Task: estimate the PET-OMAD-S (machine-learned potential) result for cubic CsGeBr3 (Pm-3m).
Answer: highest zone-centre vibration of the computed cell 162.2 cm⁻¹